Computed values

Within optB88-vdW, S7 Se1 Sn2 Ta2 [P3m1] (uniaxial [11-20] strain of +1.5%) is found to have a density of states within about 0.4 eV of the Fermi level of 0.329 states/eV per atom.
S4 Se4 Sn3 Ta1 [P3m1] was studied in r2SCAN meta-GGA, where its density of states within about 0.4 eV of the Fermi level equals 0.240 states/eV per atom.
Ag1 Ga1 Sc1 [Imm2] was studied in DFT-LDA, where its density of states within about 0.4 eV of the Fermi level equals 0.574 states/eV per atom.
Within DFT (PBEsol), TaCo3 [Fmmm] is found to have a density of states within about 0.4 eV of the Fermi level of 1.209 states/eV per atom, a spin polarisation near the Fermi level of -28.43 %, a highest zone-centre vibration of the computed cell of 257.9 cm⁻¹ and a largest spin moment on one atom of 0.907 μB.
Hf3Ti3Mo2Ga4 [C2/m] was studied in r2SCAN+SOC, where its density of states within about 0.4 eV of the Fermi level equals 0.447 states/eV per atom and its energy of mixing from Ti3MoGa2 and Hf3MoGa2 in the Cmmm structure equals 29.25 meV/atom.
Within PBEsol+D3(BJ), AlTe [Fm-3m] is found to have a density of states within about 0.4 eV of the Fermi level of 0.373 states/eV per atom.
Within LDA (VWN), Co4 Ge4 Hf1 Zr1 [Cmmm] is found to have a density of states within about 0.4 eV of the Fermi level of 0.720 states/eV per atom.
Within r2SCAN meta-GGA, Ir1 Rh3 Sn2 Ti2 [C222] is found to have a density of states within about 0.4 eV of the Fermi level of 0.498 states/eV per atom, a highest zone-centre vibration of the computed cell of 299.0 cm⁻¹ and an energy of mixing from TiRh2Sn and TiIr2Sn in the I4/mmm structure of -5.382 meV/atom.
Ag2 Ca3 P4 Zn2 [P-3m1] was studied in r2SCAN+SOC, where its density of states within about 0.4 eV of the Fermi level equals 0.069 states/eV per atom.
Ca2 Co1 Fe3 Si4 [C222] was studied in DFT (PBEsol), where its density of states within about 0.4 eV of the Fermi level equals 0.769 states/eV per atom, its spin polarisation near the Fermi level equals -15.18 %, its shear modulus (Hill average) equals 69.11 GPa, its Young's modulus (Hill average) equals 173.7 GPa, its highest zone-centre vibration of the computed cell equals 424.0 cm⁻¹ and its largest spin moment on one atom equals 0.496 μB.
Within SOGGA, TaSbAs [P1] is found to have a density of states within about 0.4 eV of the Fermi level of 0.164 states/eV per atom.
Within DFT-LDA, Cu10InSn [C2/m] (-2.4% biaxial strain in the (010) plane) (remark: doubtful) is found to have a density of states within about 0.4 eV of the Fermi level of 0.270 states/eV per atom.
Within r2SCAN meta-GGA, Al3 Ge3 Nb2 Ni4 [I4/mmm] (under 5 GPa) is found to have a density of states within about 0.4 eV of the Fermi level of 0.309 states/eV per atom.
Within r2SCAN meta-GGA, Al6 Fe4 Ir1 Ru1 [I4/mmm] is found to have a density of states within about 0.4 eV of the Fermi level of 0.562 states/eV per atom, a spin polarisation near the Fermi level of -48.79 % and a largest spin moment on one atom of 1.972 μB.
VGe [P213] was studied in HSE06 hybrid DFT, where its density of states within about 0.4 eV of the Fermi level equals 0.383 states/eV per atom.
Within r2SCAN+SOC, Au2 Ge3 Pd2 Si1 Sr2 [C2] is found to have a density of states within about 0.4 eV of the Fermi level of 0.421 states/eV per atom and an energy of mixing from SrPdAuSi2 and SrPdAuGe2 in the I-4m2 structure of -3.771 meV/atom.